{"formula": "[Cu(C₅H₁₀NO₂S)(H₂O)₃]⁺(aq)", "case": "octahedral, doublet, ligand bound by 1 amine N, 1 carboxyl O and 1 thioether S; ligand, in any protonation state: L-methioninate", "xc": "B3LYP-D4/C-PCM with no outer waters", "bond length from Cu to the ligand's amine N [Å]": 1.990, "bond length from Cu to the ligand's carboxyl O [Å]": 2.002, "bond length from Cu to the ligand's thioether S [Å]": 2.721, "shortest bond length from Cu to water [Å]": 2.033, "longest bond length from Cu to water [Å]": 2.432}